Simulation summary

Formula & Functional & Remark & Reaction threshold energy from thermochemistry at 0 K [eV] \\
\hline
RuO + H⁺ + 2e⁻ channel in the electron ionization of gas-phase Ru(O)H & ωB97M-V//ωB97X-D3(BJ) & not checked against measurements & 16.24 \\